Calculated properties

When CaMgBiCl (space group R-3m) is calculated with vdW-DF3-opt1, the volume is 27.5 A^3/atom.

When Na2PbGeTe2Se2 (space group Fmm2) is calculated with r2SCAN+rVV10, the volume is 27.6 A^3/atom.